Calculated properties

formula	case	method	remark	bond dissociation energy at 0 K [eV]
the gas-phase dissociation CoCp(C4H6) → Co(C4H6) + Cp	ligand: butadiene	B2GP-PLYP-D3(BJ)//ωB97X-D3(BJ)	not checked against measurements; the double hybrid and the other functionals disagree; a ground state's spin is unsure	5.46
gas-phase dissociation SeCl(NEt2) → SeCl + NEt2	-	ωB97M-V//ωB97X-D3(BJ)	not checked against measurements	2.27
gas-phase dissociation InMe2(nBu) → InMe(nBu) + CH3	-	CCSD(T)//ωB97X-D3(BJ)	not checked against measurements	2.73
the gas-phase dissociation Nb(tBu)Cl4 → Nb(tBu)Cl3 + Cl	-	r2SCAN-D4//ωB97X-D3(BJ)	not checked against measurements	3.12
bond scission in a free NbCl<sub>5</sub>(PH<sub>3</sub>) molecule to form NbCl<sub>5</sub> and PH<sub>3</sub>	-	CCSD(T)//ωB97X-D3(BJ)	not checked against measurements	0.58
the gas-phase dissociation PtMe3(NH2) → PtMe3 + NH2	-	ωB97M-V//ωB97X-D3(BJ)	not checked against measurements	2.54
gas-phase dissociation La(OH)(OiPr)2 → La(OH)(OiPr) + OiPr	-	ωB97M-V//ωB97X-D3(BJ)	not checked against measurements	4.78
gas-phase dissociation NiCl2(tmeda) → NiCl2 + tmeda	tmeda: tetramethylethylenediamine	B2GP-PLYP-D3(BJ)//ωB97X-D3(BJ)	not checked against measurements	2.57
gas-phase dissociation Mg(NH2)(NHtBu) → Mg(NHtBu) + NH2	-	CCSD(T)//ωB97X-D3(BJ)	not checked against measurements	3.64
gas-phase dissociation PhPO3H2 → C6H6O2P (SMILES O=[P](O)c1ccccc1) + OH	parent molecule: phenylphosphonic acid	CCSD(T)//ωB97X-D3(BJ)	not checked against measurements	5.09
gas-phase dissociation GeMe3(iPr) → GeMe3 + iPr	-	CCSD(T)//ωB97X-D3(BJ)	not checked against measurements	3.25
gas-phase dissociation Ti(SiMe3)(OMe)3 → Ti(OMe)3 + SiMe3	-	PBE0-D3(BJ)//ωB97X-D3(BJ)	not checked against measurements	1.95
gas-phase dissociation CoF(iPr-amd) → CoF + iPr-amd	iPr-amd: N,N'-diisopropylacetamidinato	PBE0-D3(BJ)//ωB97X-D3(BJ)	not checked against measurements; a ground state's spin is unsure	4.05
the gas-phase dissociation MnCp(CO)(NH3) → MnCp(NH3) + CO	-	B2GP-PLYP-D3(BJ)//ωB97X-D3(BJ)	not checked against measurements; a ground state's spin is unsure; spin-contaminated	0.63
the gas-phase dissociation NbCl5(NMe3) → NbCl5 + NMe3	-	PBE0-D3(BJ)//ωB97X-D3(BJ)	not checked against measurements	0.89
bond scission in a free TaCl<sub>4</sub>(OH) molecule to form TaCl<sub>4</sub> and OH	-	CCSD(T)//ωB97X-D3(BJ)	not checked against measurements	4.38
gas-phase dissociation InCl2(hfac) → InCl(hfac) + Cl	hfac: hexafluoroacetylacetonato	ωB97M-V//ωB97X-D3(BJ)	not checked against measurements	3.89
gas-phase dissociation AlCl2(OSiMe3) → AlCl(OSiMe3) + Cl	-	CCSD(T)//ωB97X-D3(BJ)	not checked against measurements	5.05
gas-phase dissociation HfCl2(OMe)2 → HfCl2(OMe) + OCH3	-	CCSD(T)//ωB97X-D3(BJ)	not checked against measurements	5.34
gas-phase dissociation NbF5(NMe3) → NbF4(NMe3) + F	-	PBE0-D3(BJ)//ωB97X-D3(BJ)	not checked against measurements	5.21
unimolecular decomposition of TeF<sub>6</sub>(g) to TeF<sub>5</sub>(g) and F(g)	-	CCSD(T)//ωB97X-D3(BJ)	not checked against measurements	4.56
gas-phase dissociation LaCp2(SiH3) → LaCp(SiH3) + Cp	-	r2SCAN-D4//ωB97X-D3(BJ)	not checked against measurements	4.17
gas-phase dissociation W(CO)5(NMe3) → W(CO)5 + NMe3	-	r2SCAN-D4//ωB97X-D3(BJ)	not checked against measurements	1.56
gas-phase dissociation MgPh2 → MgPh + Ph	-	B2GP-PLYP-D3(BJ)//ωB97X-D3(BJ)	not checked against measurements	3.10
gas-phase dissociation IrCp(CO)(thf) → Ir(CO)(thf) + Cp	thf: tetrahydrofuran	r2SCAN-D4//ωB97X-D3(BJ)	not checked against measurements	2.76
gas-phase dissociation PtMe2(PMe3) → PtMe(PMe3) + CH3	-	r2SCAN-D4//ωB97X-D3(BJ)	not checked against measurements	2.48
unimolecular decomposition of C<sub>6</sub>F<sub>6</sub>(g) to C<sub>6</sub>F<sub>5</sub>(g) and F(g)	parent molecule: hexafluorobenzene	CCSD(T)//ωB97X-D3(BJ)	not checked against measurements	5.20
gas-phase dissociation Zr(SiH3)(NMe2)3 → Zr(SiH3)(NMe2)2 + NMe2	-	r2SCAN-D4//ωB97X-D3(BJ)	not checked against measurements	3.78
gas-phase Cl-atom elimination from AlCl₃(py), leaving AlCl₂(py)	py: pyridine	CCSD(T)//ωB97X-D3(BJ)	not checked against measurements	5.36
bond scission in a free V(NCO)<sub>4</sub> molecule to form V(NCO)<sub>3</sub> and NCO	-	B2GP-PLYP-D3(BJ)//ωB97X-D3(BJ)	not checked against measurements; a structure keeps a stray imaginary mode	3.58
the gas-phase dissociation Cr(CO)5(N2) → Cr(CO)4(N2) + CO	-	r2SCAN-D4//ωB97X-D3(BJ)	not checked against measurements	1.82
the gas-phase dissociation MnCp(CO)2(OH2) → Mn(CO)2(OH2) + Cp	-	ωB97M-V//ωB97X-D3(BJ)	not checked against measurements; the double hybrid and the other functionals disagree; spin-contaminated	3.82